First-principles data

CuCoBr₄ (space group I-4, tetragonal); r2SCAN+U+rVV10 shifted to the HSE06 gap; refractive index in the long-wavelength limit 2.05; electronic dielectric constant 4.21; optical constant n at 589 nm 2.35; birefringence Δn at long wavelengths 0.192; Δn at 589 nm 0.356; energy at which direct absorption first reaches 1 per micrometre 1.93 eV